Calculated properties

Q: What does DFT (r2SCAN) give for CaMg2P2 (calcium magnesium phosphide) (P-3m1, no. 164)?
A: The calculated electronic band gap is 1.8 eV.

Q: What does Boltzmann equation in PET-MAD, on a structure that the potential relaxed and DFT didn't give for YGe2Si6O (R-3m, no. 166) (temperature: 300)?
A: The off-diagonal share of the lattice thermal conductivity at 300 K in an MLIP-based BTE calculation is 2.12 %, the fraction of the scattering of heat-carrying phonons arising from four-phonon (4ph) processes at 300 K in a Boltzmann transport calculation with a machine learning interatomic potential (MLIP) is 7.4 %, the cutoff MFP giving half of the total lattice thermal conductivity at 300 K by the BTE with a machine-learned force field is 54.3 nm, the lattice contribution to the a-axis thermal conductivity at 300 K (MLFF + BTE) is 26.64 W/mK, the lattice contribution to the thermal conductivity along b at 300 K (Boltzmann transport, ML interatomic potential) is 26.64 W/mK and the lattice thermal conductivity along the c axis at 300 K (BTE, MLIP) is 6.83 W/mK.

Q: What does HSE06+D3 give for BaZn2Sb2 (barium zinc antimonide) (Pnma, no. 62)?
A: The calculated E_g^dir is 0.33 eV, the ρ is 6.47 g/cc and the energy above the convex hull of competing phases is -54 meV atom⁻¹.

Q: What does DFT (r2SCAN) give for Ti2Ru3Ge (titanium ruthenium germanide) (P-3m1, no. 164)?
A: The ρ is 9.33 g/cc, the energy above the convex hull of competing phases is -6 meV atom⁻¹ and the cohesive energy is 6.15 eV per atom.